Cd₁₆Ge₁₆N₃₁H (No. 1); r²SCANh; calculated band gap: 1.34 eV
TaSi₂ (No. 63); r²SCAN; density: 8.80 g/cm³; cohesive energy: 6.02 eV/atom; states at Fermi level: 0.367 per eV per atom; vs expt.: TaSi2 (P6222): density = 9.14 g/cm³ (given as specific gravity)